Simulation summary

When the aqueous scission of the titanium–oxygen bond in Ti(OH)F$_2$-OTi(OH)$_3$ (a molecular model for TiO$_2$) by HF in the presence of H$_3$O⁺ (3 further explicit waters, etchant at 1 mol/L, its parts already together, a path on which the metal first binds the new group) is calculated with ωB97M-V/C-PCM//B3LYP-D4 (remark: this method missed its lab check; includes the metal's uptake of water; the metal may hold too few waters; forms with a further bridge, which can be much lower, were left out), the G$_{rel}$ of the product complex (25 °C, reference: infinitely separated reactants) is -82.1 kJ mol⁻¹.
When the reaction AlCl* → Al* + Cl* on Al/Rh-terminated RhAl(110) precovered with 4.9 AlCl per nm² (1.01 nm² cell) is calculated with optB88-vdW//rev-vdW-DF2 (remark: the same calculation in rev-vdW-DF2 missed its lab check on clean surfaces' barriers; the barrier may be too high, as the path starts above the reactants' lowest state; any barrier to entering the layer is left out), the transition-state level on the energy profile, with the gas-phase reactant as zero is -0.94 eV.